DFT results

| Compound | Space group | Method | Result |
|---|---|---|---|
| Sr₄NiGa₃ | Pmm2, no. 25 | r²SCAN | average QTAIM charge of Sr 1.26 e; average QTAIM charge of Ni -1.27 e; average QTAIM charge of Ga -1.26 e |
| Y4Rh7Sn6 | Im-3m | r²SCAN | average QTAIM charge of Y 1.74 e; average QTAIM charge of Rh -0.95 e; average QTAIM charge of Sn -0.05 e |
| Ti₂MnAl₃ | P6₃/mmc, no. 194 | r²SCAN | average QTAIM charge of Ti 1.05 e; average QTAIM charge of Mn -1.70 e; average QTAIM charge of Al -0.13 e |
| Sc2PtAg | P4/mmm | r²SCAN | average QTAIM charge of Sc 1.62 e; average QTAIM charge of Pt -1.92 e; average QTAIM charge of Ag -1.32 e |
| Rh₅PdZn₆ | Cmmm, no. 65 | r²SCAN | average QTAIM charge of Rh -0.48 e; average QTAIM charge of Pd -0.43 e; average QTAIM charge of Zn 0.47 e |
| Cs3Ce2PuTe6 | C2/m | r2SCAN+rVV10 | average QTAIM charge of Cs 0.76 e; average QTAIM charge of Ce 1.72 e; average QTAIM charge of Pu 1.64 e; average QTAIM charge of Te -1.23 e |
| Sr₂AgAu₃Sn₄ | P4̄m2, no. 115 | r²SCAN | average QTAIM charge of Sr 1.45 e; average QTAIM charge of Ag -0.39 e; average QTAIM charge of Au -1.09 e; average QTAIM charge of Sn 0.19 e |
| FeNi₃ | C2/m, no. 12 | r²SCAN | average QTAIM charge of Fe 0.40 e; average QTAIM charge of Ni -0.13 e |
| TlPuCl₆ | R3̄, no. 148 | r2SCAN+U | average QTAIM charge of Tl 0.83 e; average QTAIM charge of Pu 2.30 e; average QTAIM charge of Cl -0.52 e |
| Mg3MnH7 | P63/mmc | r²SCAN | average QTAIM charge of Mg 1.67 e; average QTAIM charge of Mn 0.05 e; average QTAIM charge of H -0.72 e |
| Ti₈AlGe₂ | C2/m, no. 12 | r²SCAN | average QTAIM charge of Ti 0.60 e; average QTAIM charge of Al -1.10 e; average QTAIM charge of Ge -1.84 e |
| Mn6Co5Pt | Immm | r²SCAN | average QTAIM charge of Mn 0.57 e; average QTAIM charge of Co -0.41 e; average QTAIM charge of Pt -1.39 e |
| Li2VO2F | C2/m | r2SCAN+U | average QTAIM charge of Li 0.91 e; average QTAIM charge of V 1.89 e; average QTAIM charge of O -1.39 e; average QTAIM charge of F -0.92 e |
| YZnAl₂ | Cmcm, no. 63 | r²SCAN | average QTAIM charge of Y 1.48 e; average QTAIM charge of Zn -1.23 e; average QTAIM charge of Al -0.13 e |
| RbNa₂BiI₆ | R3, no. 146 | r2SCAN+rVV10 | average QTAIM charge of Rb 0.83 e; average QTAIM charge of Na 0.87 e; average QTAIM charge of Bi 1.23 e; average QTAIM charge of I -0.63 e |
| LaSc₂In₃ | P4/mmm, no. 123 | r²SCAN | average QTAIM charge of La 1.10 e; average QTAIM charge of Sc 1.35 e; average QTAIM charge of In -1.27 e |
| α-calcium metasilicate | C2/c, no. 15 | r²SCAN | average QTAIM charge of Ca 1.66 e; average QTAIM charge of Si 3.31 e; average QTAIM charge of O -1.66 e |
| Sc8FeAg2 | C2/m | r²SCAN | average QTAIM charge of Sc 1.22 e; average QTAIM charge of Fe -3.75 e; average QTAIM charge of Ag -2.99 e |
| AgGaAl₄ | P2₁/m, no. 11 | r²SCAN | average QTAIM charge of Ag -0.73 e; average QTAIM charge of Ga -0.69 e; average QTAIM charge of Al 0.36 e |
| Na₂B₂₉ | Imm2, no. 44 | r²SCAN | average QTAIM charge of Na 0.86 e; average QTAIM charge of B -0.06 e |
| C2H12FFeN6O8S2 | C2/c | r2SCAN+rVV10 | average QTAIM charge of Fe 2.01 e; average QTAIM charge of C 1.86 e; average QTAIM charge of O -1.40 e; average QTAIM charge of N -1.32 e; average QTAIM charge of H 0.50 e; average QTAIM charge of S 4.08 e |
| B2 DyAl | - | r²SCAN | average QTAIM charge of Dy 1.17 e; average QTAIM charge of Al -1.17 e |
| YCr(BO₃)₂ | R3̄, no. 148 | r2SCAN+U | average QTAIM charge of Y 2.34 e; average QTAIM charge of Cr 1.95 e; average QTAIM charge of B 2.42 e; average QTAIM charge of O -1.52 e |
| CdZnTeSe | P3m1, no. 156 | r2SCAN+rVV10 | average QTAIM charge of Cd 0.62 e; average QTAIM charge of Zn 0.80 e; average QTAIM charge of Te -0.60 e; average QTAIM charge of Se -0.82 e |
| La₂Pt₄GeP₃ | P4̄m2, no. 115 | r²SCAN | average QTAIM charge of La 1.66 e; average QTAIM charge of Pt -0.74 e; average QTAIM charge of Ge 0.35 e; average QTAIM charge of P -0.24 e |
| Ti₃Pd₂In₃ | P6̄2m, no. 189 | r²SCAN | average QTAIM charge of Ti 1.28 e; average QTAIM charge of Pd -1.38 e; average QTAIM charge of In -0.36 e |
| Sr₂CuReN₄ | P2₁/m, no. 11 | r²SCAN | average QTAIM charge of Sr 1.53 e; average QTAIM charge of Cu 0.58 e; average QTAIM charge of Re 2.15 e; average QTAIM charge of N -1.45 e |
| Sc₃Si | P4₂/n, no. 86 | r²SCAN | average QTAIM charge of Sc 0.89 e; average QTAIM charge of Si -2.67 e |
| TlIn2TaCl8 | P-1 | r2SCAN+rVV10 | average QTAIM charge of Tl 0.79 e; average QTAIM charge of In 0.81 e; average QTAIM charge of Ta 2.57 e; average QTAIM charge of Cl -0.62 e |
| TlMnICl2 | P21/m | r2SCAN+U+rVV10 | average QTAIM charge of Tl 0.69 e; average QTAIM charge of Mn 1.37 e; average QTAIM charge of I -0.59 e; average QTAIM charge of Cl -0.73 e |
| Hf₂Ta₂Al₃ | P6/mmm, no. 191 | r²SCAN | average QTAIM charge of Hf 1.02 e; average QTAIM charge of Ta -0.30 e; average QTAIM charge of Al -0.48 e |
| Rb₂Np(PO₄)₂ | P3̄, no. 147 | r2SCAN+U | average QTAIM charge of Rb 0.89 e; average QTAIM charge of Np 2.73 e; average QTAIM charge of P 3.87 e; average QTAIM charge of O -1.53 e |